{"compound": "AgNiF3", "space_group": "Cmcm, no. 63", "method": "r²SCAN+U", "modulus of rigidity [GPa]": 24.4, "modulus of elasticity in tension [GPa]": 67.1, "Poisson coefficient": 0.38, "ρ_calc [g/cm^3]": 6.15, "B [GPa]": 87.9, "A_U": 0.94}
{"compound": "Zr4InGe7", "space_group": "I-4m2, no. 119", "method": "DFT-r2SCAN", "modulus of rigidity [GPa]": 75.1, "modulus of elasticity in tension [GPa]": 185, "Poisson coefficient": 0.23, "ρ_calc [g/cm^3]": 7.32, "B [GPa]": 113, "A_U": 0.21}
{"compound": "TiCoNiGa", "space_group": "F-43m, no. 216", "method": "DFT-r2SCAN", "modulus of rigidity [GPa]": 97.7, "modulus of elasticity in tension [GPa]": 248, "Poisson coefficient": 0.27, "ρ_calc [g/cm^3]": 7.82, "B [GPa]": 179, "A_U": 0.85}
{"compound": "SrPdAl3", "space_group": "I4mm", "method": "DFT-r2SCAN", "modulus of rigidity [GPa]": 38.6, "modulus of elasticity in tension [GPa]": 98.6, "Poisson coefficient": 0.28, "ρ_calc [g/cm^3]": 4.37, "B [GPa]": 73.3, "A_U": 0.34}
{"compound": "SrMn3O(PO4)3", "space_group": "P21/m", "method": "r²SCAN+U", "modulus of rigidity [GPa]": 43.4, "modulus of elasticity in tension [GPa]": 111, "Poisson coefficient": 0.28, "ρ_calc [g/cm^3]": 3.83, "B [GPa]": 72.8, "A_U": 1.8}
{"compound": "C3H4N4", "space_group": "P-1, no. 2", "method": "r²SCAN+rVV10", "modulus of rigidity [GPa]": 8.5, "modulus of elasticity in tension [GPa]": 22.0, "Poisson coefficient": 0.29, "ρ_calc [g/cm^3]": 1.60, "B [GPa]": 15.2, "A_U": 9.7}
{"compound": "Ca2TeF2", "space_group": "I4/mmm, no. 139", "method": "DFT-r2SCAN", "modulus of rigidity [GPa]": 31.4, "modulus of elasticity in tension [GPa]": 80.1, "Poisson coefficient": 0.28, "ρ_calc [g/cm^3]": 4.18, "B [GPa]": 59.3, "A_U": 0.51}
{"compound": "Fe2CoAl", "space_group": "Pmmm, no. 47", "method": "DFT-r2SCAN", "modulus of rigidity [GPa]": 72.8, "modulus of elasticity in tension [GPa]": 190, "Poisson coefficient": 0.30, "ρ_calc [g/cm^3]": 6.96, "B [GPa]": 161, "A_U": 5.4}
{"compound": "SmRhIn2", "space_group": "Cmcm, no. 63", "method": "DFT-r2SCAN", "modulus of rigidity [GPa]": 29.9, "modulus of elasticity in tension [GPa]": 81.1, "Poisson coefficient": 0.36, "ρ_calc [g/cm^3]": 9.07, "B [GPa]": 92.9, "A_U": 2.4}
{"compound": "MgMnGa2O6", "space_group": "R3, no. 146", "method": "r²SCAN+U", "modulus of rigidity [GPa]": 104, "modulus of elasticity in tension [GPa]": 268, "Poisson coefficient": 0.28, "ρ_calc [g/cm^3]": 5.42, "B [GPa]": 205, "A_U": 0.13}
{"compound": "Ba7As4O", "space_group": "C2/m, no. 12", "method": "r²SCAN+rVV10", "modulus of rigidity [GPa]": 14.2, "modulus of elasticity in tension [GPa]": 36.7, "Poisson coefficient": 0.29, "ρ_calc [g/cm^3]": 4.90, "B [GPa]": 28.8, "A_U": 1.3}
{"compound": "Cu2ZnSiSe2S2", "space_group": "C2, no. 5", "method": "DFT-r2SCAN", "modulus of rigidity [GPa]": 34.7, "modulus of elasticity in tension [GPa]": 90.9, "Poisson coefficient": 0.31, "ρ_calc [g/cm^3]": 4.73, "B [GPa]": 79.6, "A_U": 0.75}
{"compound": "tunisite (NaCa2Al4(CO3)4(OH)8Cl)", "method": "r²SCAN+rVV10", "modulus of rigidity [GPa]": 36.6, "modulus of elasticity in tension [GPa]": 95.0, "Poisson coefficient": 0.30, "ρ_calc [g/cm^3]": 2.55, "B [GPa]": 78.1, "A_U": 0.13, "experiment": "density 2.48 g/cm³ (tunisite, calculated from X-ray cell)"}
{"compound": "Sr4MgZn2", "space_group": "R-3m, no. 166", "method": "DFT-r2SCAN", "modulus of rigidity [GPa]": 9.7, "modulus of elasticity in tension [GPa]": 24.9, "Poisson coefficient": 0.29, "ρ_calc [g/cm^3]": 3.37, "B [GPa]": 19.7, "A_U": 0.78}
{"compound": "Fe5Co4", "space_group": "I4/mmm, no. 139", "method": "DFT-r2SCAN", "modulus of rigidity [GPa]": 110, "modulus of elasticity in tension [GPa]": 279, "Poisson coefficient": 0.27, "ρ_calc [g/cm^3]": 8.33, "B [GPa]": 199, "A_U": 0.63}
{"compound": "hexagonal elpasolite Cs2NaAlF6", "space_group": "R-3m", "method": "DFT-r2SCAN", "modulus of rigidity [GPa]": 21.2, "modulus of elasticity in tension [GPa]": 54.2, "Poisson coefficient": 0.28, "ρ_calc [g/cm^3]": 4.37, "B [GPa]": 41.3, "A_U": 0.10}
{"compound": "GeSb3", "space_group": "R-3m", "method": "r²SCAN+rVV10", "modulus of rigidity [GPa]": 12.3, "modulus of elasticity in tension [GPa]": 33.3, "Poisson coefficient": 0.35, "ρ_calc [g/cm^3]": 6.41, "B [GPa]": 32.9, "A_U": 6.3}
{"compound": "Sc3IrGa2Al3", "space_group": "P-62m, no. 189", "method": "DFT-r2SCAN", "modulus of rigidity [GPa]": 78.8, "modulus of elasticity in tension [GPa]": 191, "Poisson coefficient": 0.21, "ρ_calc [g/cm^3]": 5.75, "B [GPa]": 110, "A_U": 0.16}
{"compound": "SrMg2PtGe", "space_group": "I4mm, no. 107", "method": "DFT-r2SCAN", "modulus of rigidity [GPa]": 29.2, "modulus of elasticity in tension [GPa]": 75.8, "Poisson coefficient": 0.30, "ρ_calc [g/cm^3]": 5.97, "B [GPa]": 62.4, "A_U": 0.20}
{"compound": "CaMgIn", "space_group": "Pnma, no. 62", "method": "DFT-r2SCAN", "modulus of rigidity [GPa]": 18.9, "modulus of elasticity in tension [GPa]": 48.6, "Poisson coefficient": 0.28, "ρ_calc [g/cm^3]": 3.61, "B [GPa]": 36.4, "A_U": 1.0}
{"compound": "CaY2Ru", "space_group": "P4/mmm, no. 123", "method": "DFT-r2SCAN", "modulus of rigidity [GPa]": 23.4, "modulus of elasticity in tension [GPa]": 60.3, "Poisson coefficient": 0.29, "ρ_calc [g/cm^3]": 4.63, "B [GPa]": 46.0, "A_U": 1.9}
{"compound": "CaCu2S2", "space_group": "P-3m1, no. 164", "method": "DFT-r2SCAN", "modulus of rigidity [GPa]": 37.8, "modulus of elasticity in tension [GPa]": 98.5, "Poisson coefficient": 0.30, "ρ_calc [g/cm^3]": 4.49, "B [GPa]": 83.4, "A_U": 0.74}
{"compound": "Hf5Rh3", "space_group": "P4/mmm, no. 123", "method": "DFT-r2SCAN", "modulus of rigidity [GPa]": 58.0, "modulus of elasticity in tension [GPa]": 156, "Poisson coefficient": 0.34, "ρ_calc [g/cm^3]": 13.6, "B [GPa]": 164, "A_U": 0.17}
{"compound": "Sc4CoNi3", "space_group": "P4/mmm, no. 123", "method": "DFT-r2SCAN", "modulus of rigidity [GPa]": 55.7, "modulus of elasticity in tension [GPa]": 143, "Poisson coefficient": 0.29, "ρ_calc [g/cm^3]": 5.52, "B [GPa]": 112, "A_U": 0.03}
{"compound": "SrRu4As12", "space_group": "Im-3, no. 204", "method": "DFT-r2SCAN", "modulus of rigidity [GPa]": 78.0, "modulus of elasticity in tension [GPa]": 195, "Poisson coefficient": 0.25, "ρ_calc [g/cm^3]": 7.38, "B [GPa]": 132, "A_U": 0.01}
{"compound": "YP2O7", "space_group": "Pa-3", "method": "DFT-r2SCAN", "modulus of rigidity [GPa]": 26.0, "modulus of elasticity in tension [GPa]": 71.1, "Poisson coefficient": 0.37, "ρ_calc [g/cm^3]": 2.53, "B [GPa]": 89.1, "A_U": 0.78}
{"compound": "ZrZnSi", "space_group": "Pnma, no. 62", "method": "DFT-r2SCAN", "modulus of rigidity [GPa]": 85.7, "modulus of elasticity in tension [GPa]": 212, "Poisson coefficient": 0.23, "ρ_calc [g/cm^3]": 6.28, "B [GPa]": 132, "A_U": 0.16}
{"compound": "CaCu7O12", "space_group": "Im-3, no. 204", "method": "DFT-r2SCAN", "modulus of rigidity [GPa]": 77.7, "modulus of elasticity in tension [GPa]": 206, "Poisson coefficient": 0.33, "ρ_calc [g/cm^3]": 5.99, "B [GPa]": 198, "A_U": 0.00}
{"compound": "Y5ScCu4", "space_group": "P4/mmm", "method": "DFT-r2SCAN", "modulus of rigidity [GPa]": 35.9, "modulus of elasticity in tension [GPa]": 91.2, "Poisson coefficient": 0.27, "ρ_calc [g/cm^3]": 5.47, "B [GPa]": 65.8, "A_U": 0.03}
{"compound": "Ca2B2O5", "space_group": "P2_1/c, no. 14", "method": "DFT-r2SCAN", "modulus of rigidity [GPa]": 40.3, "modulus of elasticity in tension [GPa]": 105, "Poisson coefficient": 0.31, "ρ_calc [g/cm^3]": 2.79, "B [GPa]": 89.6, "A_U": 0.60, "experiment": "density 2.85 g/cm³"}
{"compound": "Mn2ScInO6", "space_group": "R3, no. 146", "method": "r²SCAN+U", "modulus of rigidity [GPa]": 74.9, "modulus of elasticity in tension [GPa]": 197, "Poisson coefficient": 0.31, "ρ_calc [g/cm^3]": 5.43, "B [GPa]": 171, "A_U": 0.12}
{"compound": "Ca2TiPt7P3", "space_group": "I-4m2, no. 119", "method": "DFT-r2SCAN", "modulus of rigidity [GPa]": 55.3, "modulus of elasticity in tension [GPa]": 149, "Poisson coefficient": 0.35, "ρ_calc [g/cm^3]": 12, "B [GPa]": 165, "A_U": 0.10}